Crystal, Space group, Case, Theory, Calculated lowest direct bandgap [eV], expt.
Li2PdO2, Immm, (100)-plane biaxial strain: +2%, B3LYP+D3(BJ), 3.929, -
ordered ZnS0.875Se0.125, P3m1, -, DFT-PBEsol, 1.552, -
InGa3Al2N6, Cm, (001)-plane biaxial strain: +3%, HSE06@PBE, 3.038, -
orthorhombic La2TiO5, -, +1.6% [100] uniaxial strain, r2SCANh, 4.876, -
ordered PbZr0.6Ti0.4O3, Cm, +2% [100] uniaxial strain, PBE0, 4.618, -
zinc blende ZnSe, -, -, DFT-PBE, 1.298, band gap = 2.7 eV (bulk)
TiPtSi, F-43m, -, DFT-r2SCAN, 2.096, -
t-ZrO2, -, -, DFT-PBE, 4.115, "ZrO2 (tetragonal, P42/nmc): smallest direct gap = 5.87 eV (film, nanostructure, 5 nm layers in Al2O3 nanolaminate, Al2O3 absorption subtracted, optical transmission and reflection)"